Calculated properties

Sr2Mn2OTe2F2 [I4/mmm, no. 139], -1.5% uniaxial strain along [110] by PBEsol+DMFT => largest long-lived d-shell local moment in the paramagnetic state 4.784 Bohr magnetons, maximum instantaneous local moment of a d shell 4.807 Bohr magnetons
ordered In0.8Ga0.2Sb [Imm2, no. 44] by PET-OMAD-S (machine-learned potential) => formation energy from the elements -0.1 eV per atom
YFI2 [P6_3/mmc, no. 194], +3% biaxial strain in the (11-20) plane, other dimensions held by rVV10 (remark: without LO-TO splitting) => highest-frequency Γ mode without LO–TO splitting 277 cm^-1
Nb-V-Rh compound Nb2VRh [P4/mmm, no. 123], +1.5% biaxial strain in the (001) plane by LDA => average DOS within approximately ±0.2 eV of the Fermi level 0.916 states/eV per atom, avg. Fermi velocity v_F 2.930 10⁵ m/s
Zn5S2Se2Te [R3m] by SG4 => formation energy from the elements -0.6 eV per atom
La-Y-Sn compound LaY2Sn [P4/mmm, no. 123] by HSE06 => average DOS within approximately ±0.2 eV of the Fermi level 1.086 states/eV per atom
alpha-Mg3Sb2, +1% uniaxial strain along [0001] by PBEsol (remark: without LO-TO splitting) => highest-frequency Γ mode without LO–TO splitting 244 cm^-1
Hf-Rh-Cu compound Hf4RhCu [P4/mmm, no. 123] by PBEsol => room-temperature resistivity 24 micro-ohm cm